Simulation summary

Task: estimate the DFT (r2SCAN) result for tetragonal Mo2OsB2 (#127).
Answer: compression modulus 343 GPa

Q: What does DFT (r2SCAN) give for CuZn2InSe4 (I-4)?
A: The V/N is 23.6 Å^3/atom.

Q: What does hybrid DFT (HSE06) give for rhombohedral ZrAl8C7 (#166)?
A: The ΔHf is -0.28 eV atom⁻¹.

Task: estimate the DFT (r2SCAN) result for the (110) surface of ZrNb2Al4 (I4/mmm).
Answer: specific surface energy 2.07 J/m²